Simulation summary

Q: What does DFT-PBEsol give for AgTaAs2 (No. 166)?
A: The calculated bandgap energy is 0.00 eV.